Calculated properties

the TaRu/GaSb(001) metal-semiconductor junction was studied in r2SCAN with HSE06 band edges (remark: this method failed its lab check), where its n-type Schottky barrier height equals 0.25 eV and its p-type Schottky barrier height equals 0.28 eV.